Computed values

(2 1 1)-oriented ScAu2 surface (I4/mmm, No. 139) | r²SCAN+rVV10 | surface energy: 1.79 J/m²
Zr4Pd2N (Fd-3m), (110) surface | r²SCAN | surface energy: 2.04 J/m²
(0001)-oriented ScNi2Ga surface (P6_3/mmc, No. 194), treated as non-magnetic | r²SCAN | surface energy: 1.56 J/m²
(1 0 3)-oriented BaAgIn2Sn surface (I4mm, No. 107) | r²SCAN | surface energy: 0.65 J/m²